DFT results

1. Al1 As1 Ca2 Ge1 (space group P21/m), (010)-oriented surface, 8.5 Å film: HSE06 hybrid DFT average distance from each atom to its closest neighbor 2.643 Å, separation of the film's two opposite outermost atomic planes 6.742 Å, min. internuclear distance 2.380 Å